DFT results

r2SCAN + defect scattering theory predicts that yttrium monosilicide (Cmcm, #63) (remark: not checked against measurements; this defect holds the excess only above a site fraction of about 2e-10 at 400 °C) has a specific residual resistivity of excess Si present as off-center Si-on-Y antisite defects, per at.% at low concentration of 48.8 micro-ohm cm.

r2SCAN + defect scattering theory predicts that rhodium silicide (P213, #198) (remark: not checked against measurements; only the initial slope, as a whole at.% may add far less) has an off-stoichiometry residual resistivity coefficient per at.% Si excess, for Si-rich material with V_Rh vacancies at low defect concentration of 200 micro-ohm cm.

r2SCAN + defect scattering theory predicts that pentamolybdenum trisilicide (I4/mcm, #140) (remark: not checked against measurements; this defect holds the excess only below a site fraction of about 9e-07 at 400 °C) has a Δρ₀ per at% excess Si, constitutional vacancies on the 4b Mo sublattice, dilute limit of 113 micro-ohm cm.

PBEsol + defect scattering theory gives NiSi (Pnma) (remark: not checked against measurements; this defect holds the excess only below a site fraction of about 2e-02 at 400 °C) an off-stoichiometry residual resistivity coefficient per at.% Si excess, for Si-rich material with V_Ni vacancies at low defect concentration of 21.4 micro-ohm cm.